{"compound": "Ti2Nb3Ru5", "space_group": "C2/m", "system": "(100) surface, 6.5 Å film", "method": "HSEsol", "workfunction [eV]": 3.66}
{"compound": "RhMnSe₄", "space_group": "P1̄", "method": "BEEF-vdW", "DOS within ~0.4 eV of E_F [states/eV per atom]": 0.489, "spin polarisation in the vicinity of the Fermi level [%]": 4.43, "maximum local spin moment [μ_B]": 2.964}
{"compound": "Ta₂CS₂", "system": "substitutional Nb on the Ta site (Nb_Ta) in a sheet, sublattice concentration 1/14", "method": "r²SCAN", "workfunction [eV]": 5.52}
{"compound": "TiNb₆Ga", "space_group": "Amm2", "system": "substitutional Si on the Ga site (Si_Ga), sublattice concentration 1/4", "method": "r²SCAN", "energy of substitution [eV]": -0.24}
{"compound": "Na4AlGa3P4H4", "space_group": "Cm", "method": "PET-MAD-S 1.6+D3(BJ) (machine-learned potential)", "V/N [Å3/atom]": 16.8}
{"compound": "Pt4Ni3Sn", "space_group": "I4/mmm", "method": "r²SCAN", "remark": "doubtful", "minimum optical phonon frequency ω_min at the Γ point (imaginary modes negative) [1/cm]": -216.4}
{"compound": "Zr2V3Mn", "space_group": "R-3m", "system": "Ti substituting for Zr, 1 in 8", "method": "mTASK", "DOS within ~0.4 eV of E_F [states/eV per atom]": 0.957}
{"compound": "LaMoO4", "space_group": "C2/c", "system": "Cl substituting for O (4-fold site), 1 in 16", "method": "GGA-PBEsol", "DOS within ~0.4 eV of E_F [states/eV per atom]": 0.362, "spin polarisation in the vicinity of the Fermi level [%]": 46.68, "total spin moment m_s of the cell [μ_B]": 4.952, "maximum local spin moment [μ_B]": 0.839}
{"compound": "Ba₂HfNbO₆", "space_group": "Fm3̄m", "method": "DFT-LDA", "DOS within ~0.4 eV of E_F [states/eV per atom]": 0.225}
{"compound": "Sr₂Pt₃Sn", "space_group": "R3̄m", "system": "substitutional Ba on the Sr site (Ba_Sr), sublattice concentration 1/8", "method": "OFR2", "energy of substitution [eV]": 0.29}
{"compound": "YbCdGe", "space_group": "P31m", "method": "OFR2", "DOS within ~0.4 eV of E_F [states/eV per atom]": 0.129}
{"compound": "LiAlPb2O6", "space_group": "R3", "system": "Cd substituting for Li, 1 in 4", "method": "r²SCAN", "remark": "doubtful: two programs disagree under PBEsol", "energy of substitution [eV]": 1.86}
{"compound": "Bi₂Sb₂As₃P", "space_group": "Cm", "method": "vdW-DF2", "remark": "doubtful: it includes the strain energy of another functional's geometry", "mixing enthalpy with respect to Pm BiSbAs₂ and Pm BiSbP₂ [meV/atom]": 3.744}
{"compound": "Ta₃Nb₂Fe(010) slab", "space_group": "Cmmm", "system": "d_slab = 13.5 Å", "method": "GGA-PBEsol", "γ_surf [J/m2]": 2.64}
{"compound": "ScAl₂GaO₆", "space_group": "R3", "system": "substitutional Zn on the Al site (Zn_Al) (site 2 of 2), sublattice concentration 1/8", "method": "GGA-PBEsol", "energy of substitution [eV]": 5.80}
{"compound": "InGa₂B₂Sb₅", "space_group": "Cm", "system": "neutral interstitial Cu atom (Cuᵢ), 30-site supercell, all Δμ = 0 relative to the elemental phases", "method": "GGA-PBEsol", "formation energy [eV]": 1.22}
{"compound": "NaCuZrS₃", "space_group": "Cmcm", "system": "substitutional Ag on the Cu site (Ag_Cu), sublattice concentration 1/6", "method": "GGA-PBEsol", "energy of substitution [eV]": 0.90}
{"compound": "KSnH(010) slab", "space_group": "P2₁/m", "system": "d_slab = 11.4 Å", "method": "HSE", "calculated minimum direct band gap [eV]": 0.776}
{"compound": "Mo₂RhNi", "space_group": "Pmmm", "method": "DFT-LDA", "DOS within ~0.2 eV of E_F [states/eV per atom]": 0.797, "Fermi velocity averaged over the Fermi surface [10⁵ m/s]": 3.519}
{"compound": "La₅SnGe₂", "space_group": "Fmmm", "method": "SOGGA", "DOS within ~0.4 eV of E_F [states/eV per atom]": 1.192}
{"compound": "La2ZnIrO6", "space_group": "P21/c", "system": "(010) surface, 11.5 Å film", "method": "HSE", "remark": "doubtful: two programs disagree under PBEsol", "maximum local spin moment [μ_B]": 0.566}
{"compound": "CaFeO3", "space_group": "Pnma", "system": "(100) surface, 7.9 Å film", "method": "r²SCAN", "calculated bandgap energy [eV]": 0.00}
{"compound": "La₈AuZn₂", "space_group": "C2/m", "method": "r2SCAN+D3(BJ)", "DOS within ~0.4 eV of E_F [states/eV per atom]": 1.014}
{"compound": "V3C", "space_group": "Cmcm", "method": "SOGGA11", "DOS within ~0.4 eV of E_F [states/eV per atom]": 0.590}
{"compound": "TaMoC2", "space_group": "P-3m1", "system": "neutral Mo vacancy, 36-atom cell, from the pure elements", "method": "GGA-PBEsol", "formation energy [eV]": 5.41}
{"compound": "SrCaZn2Si2", "space_group": "P-3m1", "method": "BEEF-vdW", "remark": "doubtful: it includes the strain energy of another functional's geometry", "enthalpy of formation [eV atom⁻¹]": -0.43}
{"compound": "rhombohedral Sb2Te3", "space_group": "R-3m", "system": "Ni substituting for Sb, 1 in 14", "method": "HSE", "calculated largest spacing between adjacent energy levels near the Fermi level [eV]": 0.358, "maximum local spin moment [μ_B]": 1.386, "experiment": "undoped Sb2Te3 (R-3m): band gap = 0.3 eV (300 K)"}
{"compound": "GeS₂", "space_group": "P4₂/nmc", "system": "substitutional Sn on the S site (Sn_S), sublattice concentration 1/16", "method": "SCAN+rVV10", "energy of substitution [eV]": 1.30}
{"compound": "TaSn₃S₄Se₄", "space_group": "P2/m", "system": "neutral missing Se atom (v_Se) (next to 1 Sn and 2 Ta), 24-site supercell, all Δμ = 0 relative to the elemental phases", "method": "SOGGA", "remark": "doubtful: it includes the strain energy of another functional's geometry", "formation energy [eV]": 1.72}
{"compound": "Zr3SSe3Te2", "space_group": "P3m1", "system": "Sb substituting for Te (site 1 of 2), 1 in 8", "method": "MS-PBEl", "DOS within ~0.4 eV of E_F [states/eV per atom]": 0.234}
{"compound": "SnGe₇", "space_group": "Imm2", "system": "neutral missing Sn atom (v_Sn), 32-atom supercell, Ge-rich conditions", "method": "DFT-LDA", "remark": "doubtful: it includes the strain energy of another functional's geometry", "formation energy [eV]": 3.08}
{"compound": "Sc3Ir2Co", "space_group": "P-3m1", "method": "r²SCAN", "c13 [GPa]": 97.86, "c33 [GPa]": 254.2, "c44 [GPa]": 69.47, "maximum local spin moment [μ_B]": 1.356, "isotropic Poisson ratio (VRH)": 0.290, "aggregate compressional wave velocity V_P [km/s]": 5.023}